DFT results

ZrTiSi4(110) surface [#22], film thickness 8.5 Å | DFT (PBEsol) | workfunction: 4.04 eV
zircon-type YPO4(110) surface, film thickness 4.9 Å | DFT (r2SCAN) | conduction band minimum below the vacuum level: 2.56 eV
alpha-cristobalite GaPO4(110) surface, film thickness 9.9 Å | DFT (PBE) | conduction band minimum below the vacuum level: 3.95 eV
CuAu-ordered AlGaN2 | revPBE | incompressibility: 182 GPa
NiCuAl2 [P4/mmm] | WC (remark: doubtful: it includes the strain energy of another functional's geometry) | E_form: -0.46 eV per atom
TiPdSi2 [P21/m], (010) surface, 7.1 Å film | DFT (PBE) | workfunction: 4.52 eV
WMoGe2 [#164] | MACE-MPA-0 (machine-learned potential) | V/N: 15.7 Å³ per atom
Ge2Si3(001) surface [#12], d_slab = 10.7 Å, hydrogen termination | HSE06@PBE | conduction band minimum below the vacuum level: 3.30 eV
LaCuNCl [#160] | PET-OMat-S (machine-learned potential) | E_form: -1.21 eV per atom
CuI [#156], two-dimensional crystal, 2L | PBE+D3(BJ) | conduction band minimum below the vacuum level: 2.81 eV; vs observed: CuI (F-43m): electron affinity 3 eV
3R-WS2 [R3m], sheet, 5 layers | r2SCAN+rVV10 | calculated minimum direct band gap: 1.728 eV; vs observed: bulk WS2 (3R, R3m): smallest direct gap 2.06 eV (77 K, A exciton transition energy, exciton binding not added)
HfTa2ZrSi4 [Pmm2], neutral Hf vacancy, 32-atom cell | DFT-LDA | electronic DOS in a window of about ±0.4 eV centered on the Fermi energy: 0.561 states/eV per atom